First-principles data

Ba₃PH₃ (Pm3̄m) by HSE -> computed E_gap 1.58 eV
Tl₂ThCl₆ (Fd3̄m) by GGA-PBE -> computed E_gap 4.22 eV
ScNiGe (P6₃/mmc) by r²SCAN -> computed E_gap 0.00 eV
MoB2O6 (P2) by HSE -> computed E_gap 3.57 eV
double perovskite Sr₂GdTaO₆ by HSE -> computed E_gap 5.29 eV
AgIn (Pnma) by r²SCAN -> computed E_gap 0.00 eV
Ca₆Au₂Pb (Immm) by r²SCAN -> computed E_gap 0.00 eV
Hg₂SnF₆ (C2/m) by GGA-PBE -> computed E_gap 2.68 eV
NaScSbBr (P4/mmm), no spin by r²SCAN -> computed E_gap 0.00 eV
TlTe (I4/mcm) by HSE -> computed E_gap 0.25 eV
Mn₂Al (P6/mmm) by GGA-PBE -> computed E_gap 0.00 eV
CI₆Cl₃ (Cm) by HSE -> computed E_gap 1.79 eV